monoclinic Y3Sc2SiTe5 (space group C2/m), (010) plane strained biaxially by +1.6%
functional: N12
density of states within about 0.4 eV of the Fermi level: 0.338 states/eV per atom

orthorhombic NbCuNi (space group Pma2)
functional: DFT-PBEsol
density of states within about 0.4 eV of the Fermi level: 1.310 states/eV per atom
shear modulus (Hill average): 89.58 GPa
Young's modulus (Hill average): 234.8 GPa
Poisson's ratio (Hill average): 0.310
longitudinal speed of sound in a polycrystal: 5.945 km/s
transverse speed of sound in a polycrystal: 3.118 km/s

triclinic HfTi3CN2 (space group P1), -2.4% uniaxial deformation along [100]
functional: DFT-r2SCAN
density of states within about 0.4 eV of the Fermi level: 0.325 states/eV per atom
energy relative to the unstrained cell: 7.185 meV/atom
uniaxial stress, positive in tension: -8.399 GPa

monoclinic Pd6Au5Cd (space group P2/m)
functional: DFT-PBEsol
remark: doubtful: the average over energy may be far from the value at the Fermi level itself, and can even change the other way
density of states within about 0.4 eV of the Fermi level: 0.727 states/eV per atom